Simulation summary

ScY3 [P6_3/mmc] | r2SCAN meta-GGA | average atomic basin volume of yttrium from Bader analysis: 29.4 Å^3 | average atomic basin volume of scandium from Bader analysis: 36.0 Å^3
In2Y [Imma] | r2SCAN meta-GGA | average atomic basin volume of yttrium from Bader analysis: 18.8 Å^3 | average atomic basin volume of indium from Bader analysis: 29.0 Å^3